Y2B5 (space group C2/c)
functional: DFT-r2SCAN
Y 4d orbital occupancy per atom: 1.9
Y 4d-band center vs. EF (occupied states): -2.99 eV
B 2p orbital occupancy per atom: 2.5
B 2p-band center vs. EF (occupied states): -4.77 eV

tetragonal ScAu8Zn4 (space group I4/mmm, No. 139)
functional: DFT-r2SCAN
average Bader volume per Sc atom: 11.9 Å³
average Bader volume per Au atom: 21.0 Å³
average Bader volume per Zn atom: 11.0 Å³

monoclinic Sr4Ti3MoO12 (space group C2/m, No. 12)
functional: r²SCAN+U
density ρ: 5.32 g/cc

trigonal Rb3LaSb2O8 (space group P-3m1, No. 164)
functional: DFT-HSE06
calculated electronic band gap: 4.64 eV